Simulation summary

| crystal | space group | case | method | calculated band gap energy Eg from DD-RSH-CAM [eV] |
|---|---|---|---|---|
| Be₂HgF₆ | C2/c | - | DD-RSH-CAM | 9.28 |
| Cs₂Ba₂Mg₃C₆O₁₈ | R-3 | - | DD-RSH-CAM | 8.15 |
| ZnPbF₆ | R-3 | against: GaN | DD-RSH-CAM | 7.45 |
| Nb6Mo3O18(SeO3)4(SeO4)2 | C2 | - | DD-RSH-CAM | 5.50 |